InP (indium(III) phosphide), N on the P site next to a P vacancy, charge 0, spin 1/2, about C1 symmetry, nucleus: In with 3 P at 2.58 to 2.66 Å and 1 In at 3.24 Å, 4.24 Å from the atom with the most spin by DD-PBE0 on HSE06 geometries (remark: this charge is never the stable one) => Voronoi spin population of the atom 0.070 electrons
3C-silicon carbide, Cu on the Si site, 3C polytype, charge -2, spin 1/2, about C1 symmetry, nucleus: C with 3 Si at 1.81 to 1.83 Å and 1 Cu at 2.02 Å, 2.02 Å from the atom with the most spin by r2SCAN on HSE06 geometries => Voronoi spin population of the atom 0.122 electrons
ordered Hf₀.₅Zr₀.₅O₂ in Pc, Ti on the Hf site next to H in an interstitial position, polar orthorhombic phase, Hf and Zr in alternate (001) planes, charge 0, spin 1/2, about C1 symmetry, nucleus: Ti with 7 O at 2.08 to 2.36 Å and 1 H at 2.30 Å, part of the defect and with the most spin by r2SCAN on HSE06 geometries => Voronoi spin population of the atom 0.883 electrons
Si (silicon), substitutional Ge dopant next to a substitutional Se dopant, charge +1, spin 1/2, about C3v symmetry, nucleus: Se with 3 Si at 2.49 to 2.51 Å and 1 Ge at 2.66 Å, part of the defect, 2.66 Å from the atom with the most spin by DD-PBE0 on HSE06 geometries (remark: probably depends on the cell's size) => Voronoi spin population of the atom 0.033 electrons
zinc-blende Si₀.₅Ge₀.₅ in F4̄3m, S on the Si site, an ordered alloy, charge +1, spin 1/2, about Td symmetry, nucleus: Si with 4 Ge at 2.39 to 2.41 Å, 2.39 Å from the atom with the most spin, mean of 12 alike by r2SCAN on HSE06 geometries => Voronoi spin population of the atom 0.009 electrons
low quartz (silicon dioxide), Zr on the Si site next to F in an interstitial position, charge 0, spin 1/2, about C1 symmetry, nucleus: Si with 4 O at 1.60 to 1.62 Å, 4.58 Å from the atom with the most spin by r2SCAN on HSE06 geometries => Voronoi spin population of the atom -0.001 electrons
rutile stannic oxide, Ir on the Sn site, charge +2, spin 1/2, about D2h symmetry, nucleus: Sn with 6 O at 2.05 to 2.08 Å, 5.87 Å from the atom with the most spin, mean of 4 alike by PBEsol on HSE06 geometries => Voronoi spin population of the atom 0.000 electrons
hexagonal lanthana in P3̄m1, Fe on the La site, charge 0, spin 5/2, about C3v symmetry, nucleus: Fe with 4 O at 1.90 to 1.93 Å, part of the defect and with the most spin by DFT-HSE06 => Voronoi spin population of the atom 4.191 electrons, s-orbital spin population in the atom's PAW sphere 0.018 electrons, N_p↑ − N_p↓ in the atom's PAW sphere 0.057 electrons, N_d↑ − N_d↓ in the atom's PAW sphere 4.036 electrons